DFT results

VFeRhPt (Pmmm), +1% uniaxial strain along [001], other dimensions held by PBEsol (remark: doubtful; without LO-TO splitting) => ω_max(Γ) 226 cm-1
fluorite-type PtAl2 (Fm-3m), -1.2% uniaxial strain along [111] by PBEsol (remark: without LO-TO splitting) => ω_max(Γ) 301 cm-1
GeSi6C (P3m1), at the lattice parameters of SnSi6C by HSE06 (remark: without LO-TO splitting) => ω_max(Γ) 627 cm-1
V2SiO5 (I41/amd), -3% [001] uniaxial strain by MACE-MPA-0 (machine-learned potential) (remark: without LO-TO splitting) => ω_max(Γ) 898 cm-1
InSbCl6 (P312) by vdW-DF-cx (remark: without LO-TO splitting) => ω_max(Γ) 265 cm-1
HfTi2C3 (P-3m1) by PET-MAD-S 1.6 (machine-learned potential) (remark: without LO-TO splitting) => ω_max(Γ) 658 cm-1
Cd3Hg3S4Te2 (P3m1) by PET-OMat-S (machine-learned potential) (remark: without LO-TO splitting) => ω_max(Γ) 262 cm-1
MgAg2PbSe4 (I-42m) by r2SCAN (remark: without LO-TO splitting) => ω_max(Γ) 281 cm-1
ScIrGa (P-6m2) by HSE06 (remark: without LO-TO splitting) => ω_max(Γ) 254 cm-1
ordered Sc0.25Ga0.25Al0.5N (P3m1), +1% [0001] uniaxial strain by r2SCAN (remark: without LO-TO splitting) => ω_max(Γ) 779 cm-1
YScInN3 (P3m1) by PBEsol (remark: without LO-TO splitting) => ω_max(Γ) 587 cm-1
MgAgNiAl (F-43m) by EAM (force field) (remark: without LO-TO splitting) => ω_max(Γ) 294 cm-1